V2ZnCu (space group P4mm), on the lattice of V2AuCu
functional: MS2
density of states within about 0.2 eV of the Fermi energy: 0.980 states/eV per atom
Fermi velocity averaged over the Fermi surface: 3.282 10⁵ m/s